Simulation summary

formula & space group & case & method & remark & ω$_{max}$(Γ) [cm^-1] \\
\hline
B2 ruthenium monosilicide & - & -1.5% [001] uniaxial strain & PBEsol & without LO-TO splitting & 248 \\
CdBrI & - & isolated sheet, in-plane strain: +0.8%, biaxial & PET-OMat-S (machine-learned potential) & without LO-TO splitting & 149 \\
CsCl-type LiPb & - & - & PBE & without LO-TO splitting & 242 \\
In2SbAs & P-4m2 & +3% uniaxial strain along [001], other dimensions held & MACE-MPA-0 (machine-learned potential) & without LO-TO splitting & 188 \\
Hf$_2$ZrTiO$_8$ & #21 & ε$_{biax}$ = +1% in the (001) plane & PET-MAD-S 1.6+D3(BJ) (machine-learned potential) & without LO-TO splitting & 819 \\
In2PAs & C2 & - & PBE & without LO-TO splitting & 300 \\
GeTi3O8 & P312 & -1.5% uniaxial strain along [0001] & rigid-ion Morse (force field) & doubtful; without LO-TO splitting & 1026 \\
Cs2ClBr & P4/mmm & +3.6% biaxial strain in the (001) plane, other dimensions held & LDA & without LO-TO splitting & 122 \\
CdZn$_3$S$_2$Se$_2$ & #156 & pressurized to 4 GPa & PBE & without LO-TO splitting & 327 \\
ordered Cd$_{0.25}$Zn$_{0.75}$O & #38 & - & MACE-MPA-0 (machine-learned potential) & without LO-TO splitting & 515 \\
titanium orthosilicate (TiSiO$_4$) & #216 & - & AM05 & without LO-TO splitting & 1066 \\
Rb$_5$SeCl$_3$ & #189 & - & MACE-MPA-0+D3(BJ) (machine-learned potential) & without LO-TO splitting & 170 \\